{"formula": "rhombohedral Gd6 O12 Po1", "sg": "R-3, No. 148", "xc": "DFT-r2SCAN", "sizes of spin moments (with spin-orbit coupling, Gd) [μB]": 6.80}
{"formula": "monoclinic Cl8 Co2 Np1", "sg": "C2/c, No. 15", "xc": "r2SCAN+U+rVV10", "sizes of spin moments (with spin-orbit coupling, Co) [μB]": 2.67, "sizes of spin moments (with spin-orbit coupling, Np) [μB]": 2.71, "net spin moment (with spin-orbit coupling) [μB per formula unit]": 3.13}
{"formula": "monoclinic Sb2 Se4 V1", "sg": "C2/m, No. 12", "xc": "r2SCAN+rVV10", "sizes of spin moments (with spin-orbit coupling, V) [μB]": 2.47, "net spin moment (with spin-orbit coupling) [μB per formula unit]": 2.99}
{"formula": "monoclinic Eu1 I4 Sr1", "sg": "P2/m, No. 10", "xc": "r2SCAN+rVV10", "sizes of spin moments (with spin-orbit coupling, Eu) [μB]": 6.91, "net spin moment (with spin-orbit coupling) [μB per formula unit]": 6.98}
{"formula": "tetragonal Bi1 Ti1 V1", "sg": "I4/mmm, No. 139", "xc": "r2SCAN+rVV10", "sizes of spin moments (with spin-orbit coupling, Ti) [μB]": 0.48, "sizes of spin moments (with spin-orbit coupling, V) [μB]": 1.48}
{"formula": "monoclinic CmIO5", "sg": "C2/c, No. 15", "xc": "DFT-r2SCAN", "sizes of spin moments (with spin-orbit coupling, Cm) [μB]": 6.12}
{"formula": "hexagonal CmF3", "sg": "P63/mmc, No. 194", "xc": "DFT-r2SCAN", "sizes of spin moments (with spin-orbit coupling, Cm) [μB]": 6.30, "net spin moment (with spin-orbit coupling) [μB per formula unit]": 6.84}
{"formula": "rhombohedral Li2 P2 Pd2 Pu1", "sg": "R-3m, No. 166", "xc": "DFT-r2SCAN", "sizes of spin moments (with spin-orbit coupling, Pu) [μB]": 4.52, "net spin moment (with spin-orbit coupling) [μB per formula unit]": 4.61}
{"formula": "orthorhombic Ni3 Pt3 Rh2", "sg": "Immm, No. 71", "xc": "DFT-r2SCAN", "sizes of spin moments (with spin-orbit coupling, Ni) [μB]": 1.01, "sizes of spin moments (with spin-orbit coupling, Rh) [μB]": 0.90, "sizes of spin moments (with spin-orbit coupling, Pt) [μB]": 0.37, "net spin moment (with spin-orbit coupling) [μB per formula unit]": 5.66}
{"formula": "tetragonal Ni1 Pd5 Pt2", "sg": "I4/mmm, No. 139", "xc": "DFT-r2SCAN", "sizes of spin moments (with spin-orbit coupling, Ni) [μB]": 1.24, "sizes of spin moments (with spin-orbit coupling, Pd) [μB]": 0.29, "sizes of spin moments (with spin-orbit coupling, Pt) [μB]": 0.21, "net spin moment (with spin-orbit coupling) [μB per formula unit]": 2.99}
{"formula": "monoclinic Cr2 K2 Te6 Ti1", "sg": "C2/m, No. 12", "xc": "r2SCAN+rVV10", "sizes of spin moments (with spin-orbit coupling, Cr) [μB]": 3.15, "sizes of spin moments (with spin-orbit coupling, Ti) [μB]": 0.27, "net spin moment (with spin-orbit coupling) [μB per formula unit]": 6.12}
{"formula": "monoclinic Ir2 Ni2 Rh1", "sg": "C2/m, No. 12", "xc": "DFT-r2SCAN", "sizes of spin moments (with spin-orbit coupling, Ni) [μB]": 0.00}
{"formula": "monoclinic Cl8 Fr1 V2", "sg": "C2/m, No. 12", "xc": "r2SCAN+U+rVV10", "sizes of spin moments (with spin-orbit coupling, V) [μB]": 1.32, "net spin moment (with spin-orbit coupling) [μB per formula unit]": 3.00}
{"formula": "hexagonal Cl3 Pu1", "sg": "P63/m, No. 176", "xc": "r2SCAN+U", "sizes of spin moments (with spin-orbit coupling, Pu) [μB]": 4.64, "net spin moment (with spin-orbit coupling) [μB per formula unit]": 4.85}
{"formula": "rhombohedral Co2 O24 P6 Te1 Ti3", "sg": "R3, No. 146", "xc": "r2SCAN+U", "sizes of spin moments (with spin-orbit coupling, Co) [μB]": 2.56, "net spin moment (with spin-orbit coupling) [μB per formula unit]": 4.00}
{"formula": "orthorhombic Au6 Cr1 Pd5", "sg": "Immm, No. 71", "xc": "DFT-r2SCAN", "sizes of spin moments (with spin-orbit coupling, Cr) [μB]": 3.67}
{"formula": "cubic At6 Fr2 Gd1 Li1", "sg": "Fm-3m, No. 225", "xc": "r2SCAN+rVV10", "sizes of spin moments (with spin-orbit coupling, Gd) [μB]": 6.99}
{"formula": "rhombohedral Ac3 Ce1 Cs4 S8", "sg": "R-3m, No. 166", "xc": "r2SCAN+rVV10", "sizes of spin moments (with spin-orbit coupling, Ce) [μB]": 0.99, "net spin moment (with spin-orbit coupling) [μB per formula unit]": 0.99}
{"formula": "monoclinic O5 Pa1 U1", "sg": "C2/c, No. 15", "xc": "DFT-r2SCAN", "sizes of spin moments (with spin-orbit coupling, U) [μB]": 0.81}
{"formula": "tetragonal Fe2 Pt1 Rh1", "sg": "P4/mmm, No. 123", "xc": "DFT-r2SCAN", "sizes of spin moments (with spin-orbit coupling, Fe) [μB]": 3.32}
{"formula": "orthorhombic La1 Pa1 S3", "sg": "Pnma, No. 62", "xc": "DFT-r2SCAN", "sizes of spin moments (with spin-orbit coupling, Pa) [μB]": 0.98}
{"formula": "orthorhombic Ca1 N4 Np1 Sr2", "sg": "Fmm2, No. 42", "xc": "DFT-r2SCAN", "sizes of spin moments (with spin-orbit coupling, Np) [μB]": 0.96}
{"formula": "monoclinic Cs2 Ir1 O4 Tl2", "sg": "C2/m, No. 12", "xc": "r2SCAN+rVV10", "sizes of spin moments (with spin-orbit coupling, Ir) [μB]": 1.08, "sizes of spin moments (with spin-orbit coupling, O) [μB]": 0.24}
{"formula": "monoclinic B2 Mn1 O6 Pb2", "sg": "C2/m, No. 12", "xc": "r2SCAN+U", "sizes of spin moments (with spin-orbit coupling, Mn) [μB]": 4.25}
{"formula": "monoclinic Cl4 O2 Pu1 Tl2", "sg": "C2/m, No. 12", "xc": "r2SCAN+rVV10", "sizes of spin moments (with spin-orbit coupling, Pu) [μB]": 1.49, "net spin moment (with spin-orbit coupling) [μB per formula unit]": 1.87}
{"formula": "tetragonal Al2 Cu1 Ir2 Ni1 Zr2", "sg": "P-4m2, No. 115", "xc": "DFT-r2SCAN", "sizes of spin moments (with spin-orbit coupling, Ni) [μB]": 0.75}
{"formula": "hexagonal Gd1 Hg3", "sg": "P63/mmc, No. 194", "xc": "DFT-r2SCAN", "sizes of spin moments (with spin-orbit coupling, Gd) [μB]": 7.16}
{"formula": "triclinic Bi1 Mg1 Mn1 O6", "sg": "P-1, No. 2", "xc": "DFT-r2SCAN", "sizes of spin moments (with spin-orbit coupling, Mn) [μB]": 2.36, "net spin moment (with spin-orbit coupling) [μB per formula unit]": 1.00}
{"formula": "rhombohedral Bi1 Na2 O6 Pu1", "sg": "R3, No. 146", "xc": "r2SCAN+U", "sizes of spin moments (with spin-orbit coupling, Pu) [μB]": 1.26}
{"formula": "cubic Au2 Mg1 Mn1", "sg": "Fm-3m, No. 225", "xc": "DFT-r2SCAN", "sizes of spin moments (with spin-orbit coupling, Mn) [μB]": 4.22, "net spin moment (with spin-orbit coupling) [μB per formula unit]": 4.31}
{"formula": "Pu2Br3F2", "sg": "C2/m", "xc": "r2SCAN+rVV10", "sizes of spin moments (with spin-orbit coupling, Pu) [μB]": 4.62, "net spin moment (with spin-orbit coupling) [μB per formula unit]": 10.72}
{"formula": "monoclinic Cu1 O5 Sr1 Te1", "sg": "C2/c, No. 15", "xc": "r2SCAN+U", "sizes of spin moments (with spin-orbit coupling, Cu) [μB]": 0.70}